Simulation summary

[AM05] C3 O9 Pb1 Sr2 (C2) (remark: doubtful: it includes the strain energy of another functional's geometry): formation energy = -2.00 eV/atom